Computed values

[r²SCAN+U] CdCoP2O7 in P1: hole mass (at 3° from c) = 5.4 m_e, hole mass (at 15° from [110]) = 17 m_e, hole mass (at 8° from [1−10]) = 49 m_e
[r²SCAN+rVV10] Ga2 S1 Se1 Te1 in Cc, No. 9: hole mass (at 13° from [10−1]) = 0.48 m_e, hole mass (at 15° from [101]) = 2.2 m_e, hole mass (along b) = 4.9 m_e
[r²SCAN+rVV10] Bi2 Rb3 S6 Sc1 in C2/m, No. 12: hole mass (along b) = 0.55 m_e, hole mass (along a) = 0.60 m_e, hole mass (normal to the ab plane) = 14 m_e
[r²SCAN+rVV10] Lu2 Te3 in Fddd, No. 70: hole mass (along a) = 0.43 m_e, hole mass (along b) = 0.43 m_e, hole mass (along c) = 0.44 m_e
[r²SCAN] Ba1 Mg2 O8 P2 in R-3, No. 148: hole mass (in the ab plane) = 3.2 m_e, hole mass (along c) = 5.4 m_e
[r²SCAN+rVV10] O4 W1 Zn1 in C2/c, No. 15: hole mass (at 10° from a) = 0.91 m_e, hole mass (at 10° from the normal to the ab plane) = 1.5 m_e, hole mass (along b) = 4.5 m_e
[r²SCAN+rVV10] C10H10N2O8 in P-1: hole mass (along [110]) = 3.4 m_e
[r²SCAN] orthorhombic CaTa2O6: hole mass (along b) = 3.5 m_e, hole mass (along a) = 10 m_e, hole mass (along c) = 12 m_e